Calculated properties

hybrid DFT (HSE06) run on trigonal Ag3 Al2 Cu1 (P3m1) finished: calculated band-gap energy = 0.00 eV
mTASK run on rhombohedral ordered Mg0.2Cd0.8Se (R3m), biaxially strained by -2.4% in the (0001) plane finished: calculated band-gap energy = 2.44 eV
r2SCAN0+SOC run on trigonal F6 Ge1 In1 Na1 (P312) finished: calculated band-gap energy = 5.78 eV
r2SCAN+SOC run on hexagonal Al1 C1 Nb1 Zr1 (P6_3mc) finished: calculated band-gap energy = 0.00 eV